Simulation summary

| Compound | Space group | Functional | Drude plasma energy ħΩ_p [eV] | Fermi velocity v_F (rms) [×10⁵ m/s] | ρ_0 × λ [×10⁻¹⁶ Ω m²] | Lowest free-carrier plasma energy [eV] | Maximum plasma energy ħω_p [eV] | ρλ product along the best axis [×10⁻¹⁶ Ω m²] |
|---|---|---|---|---|---|---|---|---|
| yttrium gold aluminum germanide Y₂Au₃Al₄Ge | P4̄m2, tetragonal | DFT-r2SCAN | 4.73 | 7.17 | 16.8 | 3.18 | 5.34 | 13.5 |
| indium chromium selenide InCrSe₂ | R3m, rhombohedral | DFT-r2SCAN | 1.77 | 4.39 | 73.6 | 1.71 | 1.88 | 69.4 |